DFT results

interstitial H near the interface of Al2O3 on cation-terminated In0.5Ga0.5As(001), 4.4 Å into the amorphous Al2O3 from interface 1, the upper cation-terminated (001) face of In0.5Ga0.5As against Al2O3, bonded to 1 O at charge +1, bonded to 1 Al at charge -1 by DFT-HSE06 (remark: one site in one model; one charge is only metastable; not converged with the cell's size; its depth differs with its charge; this method missed its lab check) => E$_{t}$ − E$_{v}$ (+1/0), In$_{0.5}$Ga$_{0.5}$As 3.76 eV, distance below the In$_{0.5}$Ga$_{0.5}$As CBM of the Fermi level at which charge states +1 and 0 have equal formation energy -3.24 eV, thermodynamic charge-state transition energy (+1/0) measured from the valence band top of amorphous Al$_{2}$O$_{3}$ 5.94 eV, E$_{C}$ − E$_{t}$ (+1/0, a-Al$_{2}$O$_{3}$) -0.50 eV, E$_{t}$ − E$_{v}$ (+1/-1), In$_{0.5}$Ga$_{0.5}$As 1.53 eV, distance below the In$_{0.5}$Ga$_{0.5}$As CBM of the Fermi level at which charge states +1 and -1 have equal formation energy -1.02 eV